{"compound": "HgZnSeTe(11-20) slab", "space_group": "#156", "system": "6.4 Å thick layer", "method": "HSE06", "electron affinity [eV]": 3.77}
{"compound": "VOBr2", "space_group": "#71", "system": "two-dimensional structure, 1 ML", "method": "HISS", "largest spin moment on one atom [μB]": 0.901}